r2SCAN+D3(BJ) predicts that LiS8 in P-1 has a formation energy from the elements of -0.23 eV/atom.

PBEsol predicts that AgV$_{2}$Ga$_{4}$ in No. 139 has a formation energy from the elements of -0.08 eV/atom.